Task: estimate the r2SCAN meta-GGA result for LaZrPd2Ge2 (space group P-3m1, no. 164) (constrained to the LaZrNi2Ge2 lattice) (remark: without LO-TO splitting).
Answer: top optical phonon 280 cm-1

Task: estimate the r2SCAN meta-GGA result for IrAsS (space group Pca21, no. 29) (remark: without LO-TO splitting).
Answer: top optical phonon 396 cm-1

Q: What does HSE06 hybrid DFT give for VMoIrCu (space group Pmmm) (remark: without LO-TO splitting)?
A: The top optical phonon is 275 cm-1.

Q: What does HISS give for MgScGa2 (space group P4/mmm, no. 123) (remark: without LO-TO splitting)?
A: The top optical phonon is 313 cm-1.

Q: What does HSE06 hybrid DFT give for YNi3Au2 (space group P6/mmm) (on the lattice of YNi3Cu2) (remark: doubtful; without LO-TO splitting)?
A: The top optical phonon is 371 cm-1.

Q: What does r2SCAN meta-GGA give for CdZn4Se5 (space group I-4m2, no. 119) (constrained to the MgZn4Se5 lattice) (remark: without LO-TO splitting)?
A: The top optical phonon is 240 cm-1.

Q: What does DFT (PBEsol) give for Sr2PtPd3 (space group R-3m, no. 166) (under biaxial strain of +0.8% in the (10-10) plane) (remark: without LO-TO splitting)?
A: The top optical phonon is 218 cm-1.

Task: estimate the PET-OMat-S (machine-learned potential) result for LiMoCl6 (space group R-3, no. 148) (remark: without LO-TO splitting).
Answer: top optical phonon 345 cm-1

Q: What does DFT (PBEsol) give for Nb3W2Mo (space group P2/m, no. 10) (remark: without LO-TO splitting)?
A: The top optical phonon is 249 cm-1.

Q: What does PET-OMAD-S (machine-learned potential) give for YAuIn5 (space group P4/mmm, no. 123) (remark: without LO-TO splitting)?
A: The top optical phonon is 162 cm-1.

Task: estimate the rVV10 result for In3GaSe3S (space group Cm, no. 8) (+1% [001] uniaxial strain) (remark: without LO-TO splitting).
Answer: top optical phonon 262 cm-1

Task: estimate the DFT (PBEsol) result for Mg3PtAl3Si2 (space group P-62m, no. 189) (remark: without LO-TO splitting).
Answer: top optical phonon 347 cm-1

Task: estimate the r2SCAN meta-GGA result for ZrRuSi2 (space group R-3m, no. 166) (constrained to the ZrCoSi2 lattice) (remark: without LO-TO splitting).
Answer: top optical phonon 450 cm-1

Q: What does PET-OMAD-S (machine-learned potential) give for copper aluminum ditelluride (CuAlTe2) (space group R3m, no. 160) (+3% [1-100] uniaxial strain) (remark: without LO-TO splitting)?
A: The top optical phonon is 362 cm-1.

Q: What does DFT (PBEsol) give for Ba4MgSn (space group P4/mmm) (remark: without LO-TO splitting)?
A: The top optical phonon is 164 cm-1.

Q: What does SevenNet-0 (machine-learned potential) give for ZrRuFeSn (space group F-43m, no. 216) (remark: without LO-TO splitting)?
A: The top optical phonon is 181 cm-1.

Task: estimate the PET-OMAD-S (machine-learned potential) result for BaAuSi (space group Pmma, no. 51) (remark: without LO-TO splitting).
Answer: top optical phonon 394 cm-1

Task: estimate the r2SCAN meta-GGA result for SrAlGaSe4 (space group Ama2) (remark: without LO-TO splitting).
Answer: top optical phonon 395 cm-1

Q: What does r2SCAN meta-GGA give for Sc2GeSe (space group R-3m, no. 166) (remark: without LO-TO splitting)?
A: The top optical phonon is 262 cm-1.

Task: estimate the HSE06 hybrid DFT result for MgYScPt2 (space group I-4m2, no. 119) (under biaxial strain of +1.5% in the (001) plane) (remark: without LO-TO splitting).
Answer: top optical phonon 334 cm-1

Task: estimate the r2SCAN meta-GGA result for CoPd2Ni (space group P4/mmm, no. 123) (remark: doubtful: it relaxed to a cell whose proportions differ from the given one's by over 8%; without LO-TO splitting).
Answer: top optical phonon 248 cm-1

Q: What does r2SCAN meta-GGA give for BeZn4S3Te2 (space group R3m, no. 160) (under biaxial strain of +2% in the (10-10) plane) (remark: without LO-TO splitting)?
A: The top optical phonon is 494 cm-1.

Q: What does DFT (PBEsol) give for VNb2W3 (space group P4/mmm, no. 123) (remark: without LO-TO splitting)?
A: The top optical phonon is 305 cm-1.

Task: estimate the DFT (PBEsol) result for Mg2NiAu3 (space group R-3m, no. 166) (remark: without LO-TO splitting).
Answer: top optical phonon 282 cm-1

Task: estimate the DFT (PBEsol) result for HfZrV2Si2 (space group I4mm, no. 107) (constrained to the HfZrNb2Si2 lattice) (remark: without LO-TO splitting).
Answer: top optical phonon 327 cm-1

Q: What does r2SCAN meta-GGA give for PdPtAuCu2 (space group Cm, no. 8) (at p = 2.5 GPa) (remark: without LO-TO splitting)?
A: The top optical phonon is 211 cm-1.

Task: estimate the r²SCAN+D3(BJ) result for Ti2Mo2S5Te3 (space group P3m1, no. 156) (+1.5% [1-100] uniaxial strain) (remark: without LO-TO splitting).
Answer: top optical phonon 432 cm-1

Task: estimate the HSE06 hybrid DFT result for SrNbNO2 (space group Ima2, no. 46) (remark: without LO-TO splitting).
Answer: top optical phonon 986 cm-1

Task: estimate the SevenNet-0 (machine-learned potential) result for BeHg3Te4 (space group P3m1, no. 156) (remark: without LO-TO splitting).
Answer: top optical phonon 449 cm-1

Task: estimate the HSE06 hybrid DFT result for TiIn3 (space group I4/mmm) (remark: without LO-TO splitting).
Answer: top optical phonon 201 cm-1

Q: What does r2SCAN meta-GGA give for stannite Cu2CdSnS4 (space group I-42m) (+1.2% uniaxial strain along [100]) (remark: without LO-TO splitting)?
A: The top optical phonon is 345 cm-1.

Task: estimate the r²SCAN+D3(BJ) result for VIn3O4Cl4 (space group Fmm2, no. 42) (remark: without LO-TO splitting).
Answer: top optical phonon 653 cm-1